Compound	Symmetry	System	Method	Remark	Result
amorphous phase of In-Ga-Zn-O with 10:1:1 cation stoichiometry	-	O atom (bonded to 3 In and 1 Zn; 3.13 Å from the defect) at an O vacancy with one H 3.6 Å away (charge -1; as H on metal; the missing O was bonded to 3 In and 1 Zn; the metals nearest to the vacant site are In at 1.7 Å, In at 2.0 Å, In at 2.3 Å, In at 3.5 Å and In at 3.9 Å)	r2SCAN	not checked against measurements; a learned potential made the glass; it may ionize in a larger cell; metals trap two of the electrons, and in HSE06 such forms are almost never as stable as charge +1; without the cell's charged background, about 0.2 eV higher per unit of positive charge; with the core hole its sign may differ	initial-state oxygen 1s core-electron binding energy minus its mean value in the film without defects -0.25 eV; initial-state O 1s core-level shift (CLS) from the same atom's binding energy in the pristine structure -0.01 eV
individual sodium adatom on the surface of monolayer 1T-PtS$_{2}$	-	-	r²SCAN+rVV10	this method missed its lab check on barriers; may depend on the cell and k-mesh	E$_{d}$ (hopping, easiest direction) 0.102 eV
fluorinated β-Ga$_{2}$O$_{3}$(010) slab with terminal F at 2.9 per nm² and bridging F at 8.7 per nm²	-	surface Ga atom (bonded to 2 O and 2 F, and to Cl of the adsorbate; 1.2 Å below the adsorbate-free surface's top heavy atom) beside reacted HfCl4 (split into Cl3Hf (on F and Ga) and Cl (on Ga)), coverage 0.73 per nm²	r²SCAN ΔSCF on r²SCAN+rVV10 geometries	its lab check passed, but had no case like this; the surface is metastable, as it has a lower form; other products may be lower	binding energy offset of the gallium 2p3/2 photoemission peak from the substrate's own peak 0.53 eV; Ga 2p3/2 CLS in the initial-state approximation, relative to the substrate peak 0.40 eV; final-state relaxation term in BE(Ga 2p3/2) − BE(substrate Ga 2p3/2) 0.13 eV
the reaction Me-amd* → CH3NC(CH3)NCH2* + H* on Co/Si-terminated CoSi2(110)	-	Me-amd: N,N'-dimethylacetamidinate	r²SCAN+rVV10//rev-vdW-DF2	not checked against measurements	ΔE of reaction with adsorbates at infinite separation -0.31 eV
hydroxylated monoclinic HfO2(-111), with 2.3 terminal OH and 2.3 bridging OH per nm²	-	band of the bend of OH bonded to Hf and In (the higher in wavenumber of 2 such; one mode per cell) at the reacting site after the step O-H* + InMe3 → O-InMe2* + CH4, 1.3 nm² cell	r²SCAN+rVV10	such values missed their lab check in r2SCAN+rVV10; noisy force constants; the product may have lower forms	band position (harmonic approximation) 944 cm-1; harmonic wavenumber ν̃ of the deuterated analogue (D instead of H) 707 cm-1
initially clean buckled-dimer Si(100)-p(2×2) with 13.5 F atoms added per nm²	-	one impact of a neutral 15 eV Ar atom, incident along the normal, aimed at a point 0.1 Å from the middle of the widest gap between the top atoms, on a line that passes 1.44 Å from F 0.5 Å below the top and 0.89 Å from Si 3.5 Å below the top, slab at 0 K, depths below the host's highest atom, negative above it	r²SCAN molecular dynamics	one trajectory, not a mean	depth of the impinging particle after 289.8 fs of simulation time -3.24 Å
the aqueous cleavage of the In-P bond of In(OH)2(H2O)-PH2 (a cluster model of InP) by OH⁻	-	3 further explicit waters, etchant at 1 mol/L, hydrolysis	B3LYP-D4/C-PCM	this method missed its lab check; the metal has fewer neighbors than in many solids, so may react far more easily than its film; the metal may hold too few waters; ωB97M-V's barriers on metals are below measured ones	increase in Gibbs energy at 25 °C across the pair of points setting the barrier in ωB97M-V 128.5 kJ mol⁻¹
the reaction Ru(C6H6)(tmm)* → Ru(CH2C(CH)CH2)(C6H6)* + H* on Ru(0001) precovered with 10.1 H per nm²	-	1.59 nm² cell, tmm: trimethylenemethane	harmonic transition-state theory on optB88-vdW//rev-vdW-DF2	the same calculation in rev-vdW-DF2 missed its lab check on clean surfaces' barriers; the search may have missed a lower arrangement of the layer; any barrier to entering the layer is left out; may be too fast, as any rise to the separated fragments isn't counted	log10 of the reactive sticking probability at 300 °C, assuming no blocking by the layer 0.0
4H-SiC	P63mc	C on Si's site next to P on Si's site, 4H polytype, charge -1, on the Si site with 4 C at 1.88 to 1.89 Å	r2SCAN	-	Bader atomic charge at a single C site (distance to defect centre: 3.6 Å) -2.51 e; average Bader charge of 2 Si atoms 3.7 Å from the defect center 2.73 e; Bader atomic charge at a single C site (distance to defect centre: 4.2 Å) -2.77 e; Bader atomic charge at a single Si site (distance to defect centre: 4.2 Å) 2.73 e; Bader atomic charge at a single C site (distance to defect centre: 4.7 Å) -2.77 e
cubic diamond (carbon)	-	magnesium-silicon pair (Mg$_{C}$–Si$_{C}$), in its lowest form at each charge	r2SCAN	one charge would lose its carrier to a band	E(1+/0) - E$_{VBM}$ -0.15 eV; pressure coefficient of ε(+1/0) − E$_{V}$ -3 meV/GPa; pressure coefficient of E$_{C}$ − ε(+1/0) 8 meV/GPa
In-Ga-O in the amorphous phase (In:Ga at. ratio 2:1)	-	O atom (bonded to 4 In; 2.56 Å from the defect) at interstitial H (charge +1; as a hydroxyl; nearest metals In at 2.5 Å, In at 2.7 Å, In at 2.7 Å, In at 2.8 Å and In at 2.9 Å)	LAK on r²SCAN geometries	such values missed their lab check; a learned potential made the glass	C_Q(¹⁷O) -2.02 MHz
θ-CuAl$_{2}$ with Ag substituted on Al sites at the (112)[1$\bar{1}$0] symmetric tilt grain boundary	-	substituting for Al 0.9 Å from the boundary plane, one solute atom per 0.83 nm²	r2SCAN	not checked against measurements	solute segregation energy, referenced to a substitutional site in bulk CuAl$_{2}$ (negative values favour segregation) -0.56 eV